At the PBEsol on HSE06 bands + SOC level, Zn2STe (R3m, no. 160) ((10-10) in-plane biaxial strain of +2%) shows a mean mobility of electrons over crystal directions at 300 K of 429.2 cm²/(V s), a mean electron mobility in the plane of strain at 300 K of 439.5 cm²/(V s), an electron mobility μ⊥ (perpendicular to the strained plane, T = 300 K) of 408.6 cm²/(V s), an orientation-averaged mobility of holes at 300 K of 131.7 cm²/(V s), an average hole mobility in the strained plane at 300 K of 86.25 cm²/(V s) and a 300 K hole mobility in the direction normal to the strained plane of 222.7 cm²/(V s).
According to PBEsol on HSE06 bands + SOC, InSc2N3 (Immm, no. 71) has a mean mobility of electrons over crystal directions at 300 K of 315.9 cm²/(V s), a longitudinal electron mobility (parallel to stress, 300 K) of 344.2 cm²/(V s), a μn (⊥ stress, avg., 300 K) of 301.7 cm²/(V s), an orientation-averaged mobility of holes at 300 K of 151.2 cm²/(V s), a μh along the stress axis at 300 K of 132.2 cm²/(V s) and a 300 K mobility of holes averaged over directions perpendicular to the stress of 160.7 cm²/(V s).
According to PBEsol on HSE06 bands + SOC, B1 zinc monoxide ((110) in-plane biaxial strain of +0.75%) has a mean mobility of electrons over crystal directions at 300 K of 402.9 cm²/(V s), a mean electron mobility in the plane of strain at 300 K of 400.6 cm²/(V s) and an electron mobility μ⊥ (perpendicular to the strained plane, T = 300 K) of 407.3 cm²/(V s). As measured, unstrained ZnO (zincite, P63mc) has an electron mobility of 200 cm²/(V s) (lattice mobility).
At the PBEsol on HSE06 bands + SOC level, GaSrPO (P3m1, no. 156) shows a mean mobility of electrons over crystal directions at 300 K of 111.0 cm²/(V s), a mobility of electrons within the basal plane at T = 300 K of 145.4 cm²/(V s), a μn (∥ c, T = 300 K) of 42.12 cm²/(V s), an orientation-averaged mobility of holes at 300 K of 69.81 cm²/(V s), a basal-plane μp at 300 K of 96.38 cm²/(V s) and a c-axis hole mobility at 300 K of 16.68 cm²/(V s).